* iridium silicide IrSi (space group Pnma, No. 62), cleavage fracture on (010) planes, MnP-type cell with c > a > b, cleaved at a 1.63 Å layer spacing, leaving Ir and Si atoms topmost on each of the two surfaces: r²SCAN+rVV10 on r²SCAN geometries (remark: not checked against measurements; r2SCAN probably overstates the clean faces' magnetism) relaxed work of separation (both faces together, in the 1×1 cell) 4.76 J/m², rigid work of separation (both faces together, unrelaxed) 5.30 J/m², peak traction (in rigid separation, estimated at r2SCAN's peak opening) 31.4 GPa
* Si-N bond-breaking reaction in wet etching of silicon nitride by aqueous H3PO4 plus H3O⁺ (cluster model Si(NH2)(OH)2-N(SiH3)2), explicit solvation by 3 extra waters, 1 molar etchant in preassociated form, associative channel: ωB97M-V/SMD//B3LYP-D4 (remark: this method missed its lab check; probably overstates the barrier, as another protonated group would leave first; ωB97M-V's Si-N barriers are far below those from measured etch rates) Gibbs energy barrier at 25 °C (largest rise from the reactants or any minimum reached first) 47.9 kJ/mol, log10 of the Eyring rate per bond in s⁻¹ (25 °C, 1 mol/L of preassociated etchant) 4.4
* yttrium-doped Hf0.5Zr0.5O2 in the polar Pca2_1 phase, Y on 12.5% of cation sites with compensating V_O on 3.12% of O sites, (111) film under 0% biaxial strain, one quasirandom Hf14Zr14Y4O62 supercell, lowest of the unconstrained polarization-reversal paths found, 32 f.u. reversed: DFT (PBEsol) (remark: not checked against measurements) switching barrier 61.3 meV per formula unit
* Si0.5Ge0.5(100), with OH on each dimer's Si and H on its Ge, on alternate sides of the row, band of the bend of GeH bonded to Ge and two Si (the higher in wavenumber of 2 such; one mode per cell) at the reacting site after the step O-H* + MoO2Cl2 → O-MoO2Cl* + HCl, 1.2 nm² cell: DFT (PBEsol) (remark: not checked against measurements; one random arrangement of the alloy; the product may have lower forms) infrared intensity (per cell, field normal to the surface) 0.3 km/mol
* bare rutile TiO2(110), ordered monolayer of the phosphonic acid C11H23O3P (R-PO(OH)2 → RPO3H* + H*, R = undec-10-enyl, H* on a surface anion), 2.61 molecules per nm², 1 per cell: rev-vdW-DF2 (remark: not checked against measurements; sensitive to the slab's thickness) reaction energy per molecule (from the uncoated surface and the gas, negative if favourable) -3.37 eV, reaction energy per area (from the uncoated surface and the gas, negative if favourable) -8.8 eV/nm²
* bixbyite In2O3 (space group Ia-3), Hf on In's site next to Mg on In's site, charge +1, spin 1/2, on the In site with 6 O at a mean 2.18 Å and the In site with 6 O at a mean 2.19 Å, about C1 symmetry, nucleus: Hf with 6 O at 2.04 to 2.18 Å, part of the defect, 4.98 Å from the atom with the most spin: r²SCAN on HSE06 geometries (remark: the isotropic part lacks core polarization) isotropic ¹⁷⁷Hf hyperfine coupling a -0.10 MHz, axial ¹⁷⁷Hf hyperfine coupling b (A∥ = a + 2b) 0.07 MHz
* tungsten carbide WC (space group P-6m2, No. 187), solute Ti atoms, chemical potentials bounded by the elemental phases or spontaneous vacancy formation, competing compounds not considered: PBEsol on r²SCAN geometries (remark: the same calculation in r2SCAN missed its lab check; may not be converged with the cell's size; this route is in doubt) equilibrium activation energy of diffusion by W vacancies, from its most stable site (W-rich) 10.25 eV, equilibrium activation energy of diffusion by W vacancies, from its most stable site (C-rich) 9.76 eV
* 4H-SiC (space group P6_3mc, No. 186), nearest-neighbor B_C–V_C pair, kk configuration on C sites, total magnetic moment 0 μ_B for q = +1 and 1 μ_B for q = 0: HISS (remark: the carrier changes its orbital on the way; such barriers missed their lab check, and real ones can be far lower) Marcus capture barrier (electron capture at charge +1) 0.18 eV, classical capture barrier from the configuration-coordinate curves (hole capture at charge 0) 1.08 eV, Marcus capture barrier (hole capture at charge 0) 0.99 eV
* solid Al(hfac)(Me)2, molecular crystal, space group I41/a, 8 formula units per primitive cell, hypothetical packing copied from the In analogue, an ordered model of a disordered crystal: rev-vdW-DF2 density 1.602 g/cm³, lattice constant a 20.308 Å, lattice constant c 10.619 Å
* gas-phase ligand-exchange reaction NbI5 + TiCl4 → NbClI4 + TiCl3I: PW6B95-D3(BJ)//ωB97X-D3(BJ) (remark: not checked against measurements) reaction enthalpy at 298 K 4.4 kJ/mol
* TiN(111), with a full layer of NH in the places of the next N, C atom (bonded to 3 H and Al; one of 2 alike) of intact adsorbed AlMe2(OiPr), coverage 1.08 per nm²: r²SCAN ΔSCF on r²SCAN+rVV10 geometries (remark: not checked against measurements; an idealized termination) initial-state part of the C 1s shift (relative to C bonded to 3 H and Al in gaseous AlMe2(OiPr), after adding the adsorbate-free surface's work function) -1.68 eV
* wet-etch step in which aqueous F⁻ with NH4⁺ cleaves the Si-Si bond of Si(SiH3)3-SiH3 (cluster model of Si), microsolvated by 3 additional H2O, c(preassociated etchant) = 1 mol/L, direct path without an adduct: ωB97M-V/C-PCM//B3LYP-D4 (remark: this method missed its lab check) Gibbs energy barrier at 25 °C (largest rise from the reactants or any minimum reached first) 135.1 kJ/mol, log10 of the Eyring rate per bond in s⁻¹ (25 °C, 1 mol/L of preassociated etchant) -10.9